Compound  System  Method  Substitution energy E_sub [eV]
trigonal LuH3  barium at the lutetium position (Ba(Lu)), 1 in 6  MACE-MPA-0 (machine-learned potential)  3.40